| Compound | Symmetry | System | Functional | Remark | A_iso(¹⁷⁷Hf) [MHz] | ¹⁷⁷Hf dipolar HFC A_dip (A∥ = A_iso + 2A_dip) [MHz] |
|---|---|---|---|---|---|---|
| monoclinic HfO2 | P21/c | interstitial H next to interstitial O, charge 0, spin 1/2, about C1 symmetry, nucleus: Hf with 7 O at 2.04 to 2.24 Å, 4.32 Å from the atom with the most spin | r2SCAN on HSE06 geometries | this charge is never the stable one; the isotropic part lacks core polarization | 7.64 | 1.26 |